Formula, Symmetry, Functional, Result
tetragonal Pt3Ga, P4/mbm, r2SCAN meta-GGA, average Bader volume per Pt atom 16.6 Å³; average Bader volume per Ga atom 9.9 Å³
monoclinic K2BeCl4, P2_1/m, r2SCAN+rVV10, average Bader volume per K atom 20.8 Å³; average Bader volume per Be atom 1.8 Å³; average Bader volume per Cl atom 33.0 Å³